We ran r²SCAN on Fe₂Ni₃TeO₉ (P6₃cm, hexagonal) and found that its E_f is -1.3 eV per atom. When α-MoCl₃ is calculated with HSE06+D3, the E_f is -1.1 eV per atom. Experiment gives it a formation enthalpy of -403.3 kJ/mol (α, 298.15 K). We ran r²SCAN on ReNiAs2 (P21/m) (no spin) and found that its E_f is -0.1 eV per atom. We ran r2SCAN+U on Li2CaTiO4 (Pmn21) and found that its E_f is -2.9 eV per atom. When Sr₂TlRbF₆ (Fm3̄m, cubic) is calculated with r2SCAN0, the E_f is -3.4 eV per atom. When CaPbF4 (I41/amd) is calculated with r²SCAN, the E_f is -3.4 eV per atom. When W3Ni3Si2P (P-62m) is calculated with r²SCAN, the E_f is -0.4 eV per atom. We ran r²SCAN on TcNa₂O₂ (C2/m, monoclinic) and found that its E_f is -1.4 eV per atom.